Computed values

Formula	System	Method	Remark	Result
stibnite Sb₂S₃	Au at an interstitial site (Auᵢ)	DD-RSH-CAM	a lower state may be missing; spin-orbit coupling matters here, and is left out; less sure for a partly filled d or f shell; this method missed its lab check	transition level above valence band (+1/-1) 1.27 eV; transition level below conduction band (+1/-1) 0.54 eV
diamond cubic Si	Pt–Li defect pair (Pt_Si–Liᵢ), net spin 1 μB at charge 0 and 2 μB at charge -1	HISS	the spin is unsure; this method missed its lab check	transition level above valence band (0/-1) 1.06 eV; transition level below conduction band (0/-1) 0.36 eV